Calculated properties

Formula	Symmetry	Case	Method	Remark	Result
tetragonal (P42/nmc) HfO₂ doped with 18.8 at.% Ti (cation basis)	-	stress-free, one quasi-random Hf26Ti6O64 cell	HSE06	not checked against measurements; the tetragonal cell is distorted, and is tetragonal only on average	calculated energy gap (counting any defect levels) 4.9 eV
amorphous oxide with a metal composition of In:Ga:Zn = 1:1:2	-	O atom (bonded to 1 In, 1 Ga and 1 Zn; 2.76 Å from the defect) at interstitial H (charge +1; as a hydroxyl; nearest metals Zn at 2.5 Å, Zn at 2.6 Å, In at 2.7 Å, In at 2.8 Å and Ga at 2.9 Å)	HSE06 on r²SCAN geometries	such values missed their lab check; a learned potential made the glass; includes a lasting rearrangement of the glass	¹⁷O QCC (C_Q) 4.30 MHz
reaction RuO(EtCp)* → RuO* + (EtCp)* on Ru(10-15)	-	-	harmonic transition-state theory on RPBE//rev-vdW-DF2	the barrier may be too low, as DFT didn't follow the whole path	log₁₀ of the forward rate constant k_f (s⁻¹) at 200 °C 10.4; log₁₀ of the forward rate constant k_f (s⁻¹) at 300 °C 10.9; log₁₀ of the forward rate constant k_f (s⁻¹) at 400 °C 11.2; log10 of the reverse rate coefficient in s⁻¹ per surface site at 300 °C, for unit coverages of the reacting species 5.9
cubic silver (Ag)	Fm-3m	freestanding nanowire (growth direction [111], diameter 0.98 nm), 31 atoms per repeat	r2SCAN	-	density of states at the Fermi level 0.407 states/(eV atom)